DFT results

formula, space group, method, calculated electronic band gap [eV]
NpCoB4, I4/mmm, r2SCAN, 0.00
Rb₂LuScCl₆, "P3̄m1, trigonal", HSEsol, 0.00